{"compound": "S32 Ti15 Y1", "space_group": "R-3m", "method": "r²SCANh", "net magnetic moment [μB/atom]": 0.0}